[r2SCAN+rVV10] cubic AlP(110) on a columbite-type CaNb2O6(010) substrate: work of separation = 1.29 J m-2, smallest cross-interface atomic separation = 1.81 Å, interface dipole barrier = 1.12 eV
[r2SCAN+rVV10] tetragonal Ni3P(110) on a fcc Ni(111) substrate: work of separation = 3.50 J m-2, smallest cross-interface atomic separation = 2.26 Å, interfacial contact potential = -0.09 eV
[r2SCAN+rVV10] Pa-3 CuS2(100) on C2/m Al2O3(100) (remark: this method failed a lab check: work of separation): work of separation = 0.41 J m-2
[r2SCAN+rVV10] orthorhombic Sb2Se3(100) on a tetragonal LaOF(100) substrate: work of separation = 0.45 J m-2, smallest cross-interface atomic separation = 2.28 Å, interface dipole barrier = 1.76 eV
[r2SCAN+rVV10] bct In(001) on an orthorhombic Ru2Si(001) substrate: work of separation = 2.35 J m-2, smallest cross-interface atomic separation = 2.58 Å, interfacial contact potential = -0.67 eV
[r2SCAN+rVV10] tetragonal Ni3P(100) on a tetragonal InGaAs2(100) [zincblende (110)] substrate (remark: this method failed a lab check: work of separation): work of separation = 1.78 J m-2
[r2SCAN+rVV10] Fm-3m Pt(111) on R-3 ZnPdF6(01-12) (remark: this method failed a lab check: work of separation): work of separation = 0.80 J m-2
[r2SCAN+rVV10] tetragonal CdGeAs2(110) on a tetragonal BaTiO3(110) substrate: work of separation = 0.96 J m-2, smallest cross-interface atomic separation = 1.87 Å, interface dipole barrier = 1.42 eV
[r2SCAN+rVV10] trigonal SiTe2(01-11) on a cubic SrZrO3(100) substrate (remark: this method failed a lab check: work of separation): work of separation = 0.45 J m-2
[r2SCAN+rVV10] cubic FeCo(110) on a tetragonal SrTiN2(001) substrate (remark: this method failed a lab check: work of separation): work of separation = 1.21 J m-2
[r2SCAN+rVV10] CuAu(101) on WC-ended W2C(110) (ζ-Fe2N structure): work of separation = 3.18 J m-2, min(W_sep, 2γ_metal) = 2.81 J m-2, equilibrium contact angle = 0 degrees, interface distance d_int = 1.60 Å
[r2SCAN+rVV10] hexagonal Mg(10-10) on a monoclinic BeP2(11-1) substrate (remark: this method failed a lab check: work of separation): work of separation = 1.09 J m-2
[r2SCAN+rVV10] tetragonal Nb5Se4(110) on a tetragonal Nb3Si2(100) substrate: work of separation = 2.67 J m-2, smallest cross-interface atomic separation = 2.53 Å, interfacial contact potential = 0.21 eV
[r2SCAN+rVV10] I4/mmm WSi2(101) on P63/mmc Tm(0001): work of separation = 3.73 J m-2, smallest cross-interface atomic separation = 2.74 Å, interfacial contact potential = 1.76 eV
[r2SCAN+rVV10] tetragonal MgAs4(100) on a cubic ZnSe(110) substrate: work of separation = 0.58 J m-2, smallest cross-interface atomic separation = 2.40 Å, interface dipole barrier = -0.17 eV
[r2SCAN+rVV10] SiC(110) (F-43m) on a rhombohedral Sb2Te3(0001) substrate: work of separation = 0.66 J m-2, smallest cross-interface atomic separation = 2.15 Å, interface dipole barrier = 0.68 eV
[r2SCAN+rVV10] hexagonal V2AlC(0001) on a hexagonal ZrNi3(0001) substrate: work of separation = 4.62 J m-2, smallest cross-interface atomic separation = 2.31 Å, interfacial contact potential = 0.16 eV
[r2SCAN+rVV10] cubic BaO(100) on a half-Heusler TmNiSb(100) substrate: work of separation = 1.18 J m-2, smallest cross-interface atomic separation = 1.81 Å, interface dipole barrier = -2.60 eV
[r2SCAN+rVV10] rhombohedral MoS2(0001) on a cubic CdS(111)A substrate: work of separation = 0.36 J m-2, smallest cross-interface atomic separation = 3.18 Å, interface dipole barrier = -0.16 eV
[r2SCAN+rVV10] Cm ScAl3N4(010) [wurtzite (11-20)] on Fm-3m HfO2(110): work of separation = 1.99 J m-2, smallest cross-interface atomic separation = 1.78 Å, interface dipole barrier = 0.58 eV
[r2SCAN+rVV10] trigonal Ta2C(0001) on a C11b TaNi2(001) substrate: work of separation = 5.38 J m-2, smallest cross-interface atomic separation = 2.35 Å, interfacial contact potential = -0.18 eV
[r2SCAN+rVV10] tetragonal Cu2ZnGeSe4(101) on a 4H-CdBr2(0001) [4H polytype] substrate: work of separation = 0.18 J m-2, smallest cross-interface atomic separation = 3.49 Å, interface dipole barrier = 0.00 eV
[r2SCAN+rVV10] hexagonal MoN(11-20) on a palmierite-type Ba3P2O8(0001) substrate (remark: this method failed a lab check: work of separation): work of separation = 1.29 J m-2
[r2SCAN+rVV10] CuZn(110) on a B-terminated NbB2(0001) substrate: work of separation = 2.86 J m-2, min(W_sep, 2γ_metal) = 2.86 J m-2, equilibrium contact angle = 40 degrees, interface distance d_int = 1.91 Å